{"formula": "ScSbSeTe2", "sg": "C2/m", "case": "sheet, 1 layer", "xc": "HSE06+D3", "CBM effective mass [m_e]": 0.38}
{"formula": "Ba₅InAl₅", "sg": "No. 187", "case": "neutral vacant Ba site (5-fold site), 33-atom cell, from the pure elements", "xc": "PET-OMat-S (machine-learned potential)", "formation energy [eV]": 1.62}